{"compound": "B1 AlN", "system": "neutral native N interstitial (Nᵢ), 32-atom cell", "method": "GGA-PBE", "net spin moment of the cell [μB]": 1, "largest spin moment on one atom [μB]": 0.220}